formula, symmetry, theory, optical dielectric constant entering the Fröhlich polaron model
Ba2Se2S, I41md, perturbation theory for the dielectric response (r²SCAN), 5.79
cesium telluride (Cs2Te), Pnma, perturbation theory for the dielectric response (r²SCAN), 4.10